When the (0 1 0) facet of Ti₂CrN₃ (titanium chromium nitride) (Immm, No. 71) (8.3 Å thin film) is calculated with optB86b-vdW, the magnetic moment per atom is 0.37 μB/atom.
We ran PET-OMat-S (machine-learned potential) on the (1 1 0) facet of CoNi₂Cu₂ intermetallic (I4/mmm, No. 139) (5.2 Å thin film) and found that its surface energy is 2.12 J m-2.
When a neutral sulfur vacancy in STaTe (I-4m2, No. 119) (24 atoms per supercell) is calculated with LDA (remark: doubtful), the density of electronic states g(E) within roughly 0.4 eV on either side of the Fermi level is 0.645 states/eV per atom.
When the (001) surface of SrZrO3 (Pnma) (8.6 Å film) is calculated with HSE06@PBE (remark: doubtful: a single step from semilocal orbitals may not be sound here), the calculated band gap Eg is 5.24 eV.